Mercury replacing cadmium (Hg_Cd) (site 5 of 6) in ordered CdS0.5Se0.5 (No. 25) (1 of 16 replaced) was studied in r2SCAN+SOC (remark: doubtful: it includes the strain energy of another functional's geometry), where its ΔE_sub equals 1.07 eV.
Cd substituting for Si in beta-Sr2SiO4 (P21/c) (1 in 4) was studied in HSE06 hybrid DFT (remark: doubtful: two programs disagree under PBEsol), where its ΔE_sub equals 11.28 eV.
Within r2SCAN+D4, bromine replacing sulfur (Br_S) in Zn5SSe3Te (No. 160) (1 of 4 replaced) is found to have a ΔE_sub of 1.79 eV.
Within r2SCAN meta-GGA, Rh substituting for Co in CoPdP (P4/nmm) (1 in 8) is found to have a ΔE_sub of -0.17 eV.
Within r2SCAN+rVV10, potassium replacing yttrium (K_Y) in yttrium hexaboride (No. 221) (1 of 4 replaced) (remark: doubtful) is found to have a ΔE_sub of 1.14 eV.
I substituting for Te in Y4As3Te (Pmmm) (1 in 4) was studied in r2SCAN meta-GGA (remark: doubtful), where its ΔE_sub equals 1.27 eV.
Platinum replacing indium (Pt_In) in TiAl3-type Pd3In (1 of 8 replaced) was studied in r2SCAN meta-GGA, where its ΔE_sub equals 1.93 eV.
Hafnium replacing tantalum (Hf_Ta) (site 2 of 2) in ZrTiTa2Si8 (No. 25) (1 of 8 replaced) was studied in HSE06 hybrid DFT (remark: doubtful: it includes the strain energy of another functional's geometry), where its ΔE_sub equals -0.76 eV.
Within DFT-LDA, lead replacing aluminum (Pb_Al) (site 2 of 2) in InGaAlSb3 (No. 6) (1 of 4 replaced) (remark: doubtful: it includes the strain energy of another functional's geometry) is found to have a ΔE_sub of 0.97 eV.
Iodine replacing selenium (I_Se) (3-fold site) in Mo3Se4 (No. 148) (1 of 16 replaced) was studied in PET-OMat-S (machine-learned potential), where its ΔE_sub equals 0.10 eV.
Within r2SCAN+rVV10, O substituting for Cl in CdSnSCl2 (Cmcm) (1 in 12) is found to have a ΔE_sub of 0.97 eV.
Titanium replacing vanadium (Ti_V) in Cu3VS4 (No. 121) (1 of 4 replaced) was studied in r2SCAN meta-GGA, where its ΔE_sub equals -0.95 eV.
Cerium replacing scandium (Ce_Sc) in wolframite-type scandium tantalate (1 of 4 replaced) was studied in r2SCAN meta-GGA (remark: doubtful: it includes the strain energy of another functional's geometry), where its ΔE_sub equals 0.69 eV.
Within r2SCAN+rVV10, sodium replacing lead (Na_Pb) in lead diselenide (No. 140) (1 of 8 replaced) is found to have a ΔE_sub of -0.85 eV.
Within HSE06 hybrid DFT, rhenium replacing tungsten (Re_W) in WCrMn4 (No. 216) (1 of 4 replaced) is found to have a ΔE_sub of -0.43 eV.
A bismuth substitutional (Bi_Se) in trigonal selenium (1 of 27 replaced) was studied in r2SCAN meta-GGA (remark: doubtful: it includes the strain energy of another functional's geometry), where its ΔE_sub equals 0.10 eV.
Within r2SCAN+rVV10, lead replacing tin (Pb_Sn) (site 2 of 3) in CaNb6Sn6 (No. 191) (1 of 18 replaced) is found to have a ΔE_sub of 0.52 eV.
Within DFT (PBEsol), Cd substituting for Ga (site 2 of 2) in Ga4Al3Sb7 (R3) (1 in 8) is found to have a ΔE_sub of 0.71 eV.
Gold replacing mercury (Au_Hg) (site 1 of 2) in ordered Cd0.5Hg0.5Se (No. 1) (1 of 8 replaced) was studied in DFT (PBEsol), where its ΔE_sub equals 1.19 eV.
Within optB88-vdW, silver replacing iridium (Ag_Ir) (site 2 of 3) in La2Ir5B4 (No. 69) (1 of 15 replaced) (remark: doubtful: it includes the strain energy of another functional's geometry) is found to have a ΔE_sub of 2.62 eV.
Within DFT (PBEsol), Ta substituting for Ru in RuAl2 (I4/mmm) (1 in 9) (remark: doubtful) is found to have a ΔE_sub of 2.91 eV.
Zinc replacing aluminum (Zn_Al) (6-fold site) in Sr2CaAg2Al7 (No. 12) (1 of 21 replaced) was studied in DFT (PBEsol), where its ΔE_sub equals 0.20 eV.
Within r2SCAN meta-GGA, vanadium replacing niobium (next to 2 Cu and 12 Nb) in Nb3Cu2 (No. 139) (1 of 15 replaced) is found to have a ΔE_sub of 0.02 eV.
Antimony replacing iron (Sb_Fe) in R-phase BFO (1 of 8 replaced) was studied in r2SCAN+rVV10, where its ΔE_sub equals 2.00 eV.